At the r²SCAN level, Ti₂BN (space group P-3m1) shows a V/N of 10 Å3/atom.
According to r²SCAN+rVV10, InAl3S4 (space group P2/m) has a V/N of 23 Å3/atom.